Computed values

According to PBEsol, ScAlN2 in P4/mmm (+0.8% biaxial strain in the (110) plane) has a direction-averaged hole mass mh (harmonic mean) of 0.264 m₀, an energy difference ΔE with respect to the unstrained lattice of 1.710 meV atom⁻¹ and a mean in-plane stress (negative in compression) of 3.569 GPa. According to PBEsol, tetragonal CsF4Sc in I-4m2 (remark: doubtful) has an average nearest-neighbor distance of 2.096 Å, an a of 8.108 Å, a c-axis lattice parameter of 3.700 Å and an average Sc-site bond length (4 nearest neighbors) of 1.914 Å. According to PBE, HfSiC2 in P3m1 (+1.5% shear strain between [1-100] and [0001]) has a lowest Γ-point phonon frequency excluding acoustic modes (imaginary reported as negative) of 26.50 cm⁻¹. According to r2SCAN, hexagonal BrLiNV in P-6m2 (at 4 GPa) has a density of states within about 0.2 eV of the Fermi energy of 0.220 states/eV per atom, a degree of spin polarisation around EF of 85.66 % and a maximum local spin moment of 1.041 μ_B. At the rev-vdW-DF2 level, orthorhombic Ge2Lu in Cmmm (-1% biaxial strain in the (100) plane) (remark: doubtful: the cell isn't fully relaxed) shows a cell volume per atom of 20 Å3/atom. According to PBEsol, orthorhombic AlNb in Cmmm has a cell volume per atom of 16 Å3/atom. According to r2SCAN, trigonal B5In3N8 in P3m1 has a density of states within about 0.4 eV of the Fermi energy of 0.244 states/eV per atom. At the LAK level, hexagonal PSbScTa in P-6m2 shows a density of states within about 0.4 eV of the Fermi energy of 0.402 states/eV per atom. At the PET-OMAD-S (machine-learned potential) level, cubic HfN8Sn5 in F-43m shows a compression modulus of 184 GPa. According to PET-OMAD-S+D3(BJ) (machine-learned potential), GaSc2Al3N6 in Amm2 has a ΔEf of -1.4 eV/atom. According to LDA, hexagonal Br2Cs3I in P-6m2 (remark: without LO-TO splitting) has a highest-frequency Γ mode without LO–TO splitting of 108 cm⁻¹. At the r2SCAN level, skutterudite CeP12Ru4 (at 2 GPa) shows a calculated minimum direct band gap of 0.325 eV. Experiment gives CeP12Ru4 (filled skutterudite, Im-3) at ambient pressure an optical gap of 0.2 eV (optical). According to PBE, trigonal HfMoN2 in P-3m1 has a cell volume per atom of 11 Å3/atom. At the PBE level, hexagonal HfN2Ru in P-6m2 shows a ΔEf of -0.2 eV/atom. At the MACE-MPA-0 (machine-learned potential) level, tetragonal O2Pd in I4_1/amd shows a VRH shear modulus G of 43.60 GPa, a Young's modulus (Voigt–Reuss–Hill average) of 117.6 GPa, an energy relative to the rutile phase of 109.7 meV atom⁻¹, a polycrystalline Poisson's ratio ν (Hill average) of 0.349, a longitudinal sound velocity vl (polycrystalline) of 5.641 km s⁻¹ and an aggregate shear-wave velocity VS of 2.718 km s⁻¹. At the HSE06@PBE level, monoclinic Mo4SSe7 in Pm shows a calculated energy band gap of 1.1 eV.